CrRh9Pt2 (space group P4/mmm, No. 123) was studied in DFT (r2SCAN), where its number of 3d electrons per chromium atom in filled states equals 4.9, its barycentre of the filled part of the Cr 3d band referenced to the Fermi energy equals -2.33 eV, its number of 4d electrons per rhodium atom in filled states equals 8.2, its barycentre of the filled part of the Rh 4d band referenced to the Fermi energy equals -3.03 eV, its number of 5d electrons per platinum atom in filled states equals 8.8 and its barycentre of the filled part of the Pt 5d band referenced to the Fermi energy equals -4.04 eV.
Within DFT (r2SCAN), Mg8Pd2Ga (space group Cm, No. 8) is found to have a number of 4d electrons per palladium atom in filled states of 9.7, a barycentre of the filled part of the Pd 4d band referenced to the Fermi energy of -3.29 eV, a number of 4s electrons per gallium atom in filled states of 1.7, a barycentre of the filled part of the Ga 4s band referenced to the Fermi energy of -6.37 eV, a number of 4p electrons per gallium atom in filled states of 3.9 and a barycentre of the filled part of the Ga 4p band referenced to the Fermi energy of -2.37 eV.